Computed values

r2SCAN predicts that RuSi (P2<sub>1</sub>/c, No. 14) (lattice parameters set to CoSi values) has a mean distance to the nearest neighbour of 2.260 Å and a mean distance from the Ru site to its 13 nearest neighbours of 2.516 Å.
r2SCAN-L predicts that La<sub>2</sub>GaCoO<sub>6</sub> (R-3, No. 148) (remark: doubtful: the cell isn't fully relaxed) has an energy of formation of -2.71 eV/atom.
r2SCAN gives Ti<sub>3</sub>Nb<sub>3</sub>Al<sub>2</sub>C<sub>4</sub> (P3m1, No. 156) a resistivity from phonons at 300 K (in the basal plane) of 27.52 μΩ cm, a resistivity from phonons at 300 K (along c) of 136.4 μΩ cm, an electron-phonon coupling constant λ of 0.321 and an electrons' mean free path at 300 K of 6.975 nm.
MACE-MPA-0 (machine-learned potential) predicts that Cu<sub>2</sub>ZrAs<sub>2</sub> (P-3m1, No. 164) has an elastic constant C44 of 8.31 GPa, a Poisson's ratio (Hill average) of 0.379, a longitudinal speed of sound in a polycrystal of 4.364 km/s, a transverse speed of sound in a polycrystal of 1.926 km/s and an elastic Debye temperature of 250.2 K.
PET-OMAD-S+D3(BJ) (machine-learned potential) gives HgZn<sub>2</sub>Se<sub>3</sub> (Imm2, No. 44) a volume of 23.5 Å³/atom.
PBEsol+DMFT gives Mg<sub>2</sub>LaScMn<sub>4</sub>Al<sub>2</sub> (C222, No. 21) a largest lasting moment of a d shell in the paramagnet of 1.668 μB, a largest instantaneous moment of a d shell of 2.505 μB and a mass enhancement of the quasiparticles of 2.801.
HSEsol gives Th<sub>4</sub>N<sub>4</sub>BrCl<sub>3</sub> (I4mm, No. 107) a calculated band gap of 3.58 eV.
HSE06 gives Hf<sub>2</sub>ZrTi<sub>3</sub>Nb<sub>3</sub>Pd<sub>3</sub> (Cmm2, No. 35) a calculated band gap of 0.00 eV.
HSE06 predicts that VNbWC<sub>3</sub> (I4mm, No. 107) (+1.5% strain applied along the [100] axis) has a calculated band gap of 0.00 eV.
MACE-MPA-0 (machine-learned potential) gives K<sub>2</sub>Na<sub>2</sub>MgZn<sub>3</sub>P<sub>4</sub> (Fmm2, No. 42) (+1% strain applied along the [100] axis) a lowest optical phonon at the zone centre (negative if imaginary) of 83.14 cm⁻¹.
r2SCAN+rVV10 gives Zr2RuZn (P4/mmm) (on the lattice of Ti2RuZn) a density of states within about 0.2 eV of the Fermi level of 0.371 states/eV per atom and a mean Fermi velocity of 4.603 10⁵ m/s.
r2SCAN predicts that Ni<sub>2</sub>Cu<sub>2</sub>InSn (I4mm, No. 107) has an energy of formation of -0.03 eV/atom.